Calculated properties

In0.5Ga0.5P/In0.5Al0.1875Ga0.3125P on GaAs(001) by HSE06 + spin-orbit coupling → electron barrier from the first layer into the second 0.127 eV, hole barrier from the first layer into the second 0.0936 eV, calculated first layer's gap 1.94 eV, calculated second layer's gap 2.16 eV
Si0.03125Ge0.96875/Ge on Si(110) by HSE06 + spin-orbit coupling → electron barrier from the first layer into the second 0.00189 eV, calculated second layer's gap 0.173 eV